DFT results

| formula | space group | case | functional | remark | result |
|---|---|---|---|---|---|
| 3C-SiC | F-43m | Hf on C's site, neutral, Hf relaxed off the site, like an interstitial beside a vacancy | DFT-HSE06 | from a small supercell, whose images affect the defect strongly | smallest eigenvalue of the on-site force-constant matrix of Hf 13.6 eV/Å²; Hf self-force constant in the principal direction of intermediate stiffness 36.2 eV/Å²; on-site IFC of Hf (stiffest axis) 36.2 eV/Å² |
| zinc-blende GeSi | - | Si-site Hf, ordered model, neutral | DFT-PBEsol | from a small supercell, whose images affect the defect strongly | diagonal element of the isotropic on-site force-constant matrix of Hf 12.3 eV/Å² |